fluorite-type CuAl2 (space group #225)
functional: LDA (VWN)
density of states within about 0.2 eV of the Fermi energy: 0.287 states/eV per atom
mean carrier speed at the Fermi energy: 11.41 10⁵ m/s

Ru2PS2Br (space group #4)
functional: DFT-LDA
theoretical electronic band gap: 0.00 eV

MnCd4Se5 (space group #160), pressurized to 4 GPa
functional: DFT (PBEsol)
magnetic moment: 0.50 Bohr magnetons per atom

InPd2La (space group #194), pressurized to 4 GPa
functional: DFT-LDA
remark: doubtful: the average over energy may be far from the value at the Fermi level itself, and can even change the other way
density of states within about 0.2 eV of the Fermi energy: 0.523 states/eV per atom

BaPbSr2Hf4O12 (space group I4/mmm), +1% biaxial strain in the (001) plane, other dimensions held
functional: DFT (PBE)
electron band mass: 0.83 m_0

Pb2BiTaO6 (space group P4/mmm)
functional: BLYP
density of states within about 0.2 eV of the Fermi energy: 0.128 states/eV per atom

HfTiCo3GeSi3 (space group Pm)
functional: DFT (PBE)
lattice parameter a: 5.958 Å
b-axis lattice constant: 3.899 Å
c-axis lattice parameter: 5.998 Å
density ρ: 7.584 g cm⁻³
mean nearest-neighbour distance: 2.393 Å
lattice parameter β (conventional cell): 118.4 °

TaTiO4 (space group #115), lattice parameters set to YTaO4 values
functional: r2SCAN meta-GGA
theoretical electronic band gap: 0.00 eV

Ga2NAs (space group #8), (001) plane strained biaxially by -0.5%
functional: r2SCAN meta-GGA
lattice parameter a: 13.32 Å
b-axis lattice constant: 3.572 Å
c-axis lattice parameter: 8.612 Å
density ρ: 5.765 g cm⁻³
mean nearest-neighbour distance: 2.118 Å
shortest Ga–neighbor distance in the first coordination shell: 1.939 Å

GaInSc2N4 (space group #156), lattice parameters set to Sc2InAlN4 values
functional: B3LYP
theoretical Eg (direct): 2.847 eV

Sc2S2Se (space group #164)
functional: DFT-LDA
remark: doubtful
electron band mass: 1.30 m_0

ordered Sn0.5Ge0.5O2 (space group #65)
functional: DFT (PBEsol)
lowest optical phonon frequency at Γ (imaginary shown as negative): 116.4 cm^-1

HfAl2SrO6 (space group #155), pressurized to 4.5 GPa
functional: DFT (PBE)
V/N: 10.3 Å³/atom

barium hexafluoridoplatinate(IV) (space group #148)
functional: DFT (PBE)
V/N: 18.3 Å³/atom

γ-Si3N4 (space group Fd-3m), -0.8% biaxial strain in the (110) plane
functional: HSE06@PBE
theoretical Eg (direct): 4.692 eV
experiment: unstrained Si3N4 (γ, spinel, Fd-3m): band gap = 5.05 eV (direct)

ZrFeKF7 (space group #63)
functional: PBE+U
V/N: 15.1 Å³/atom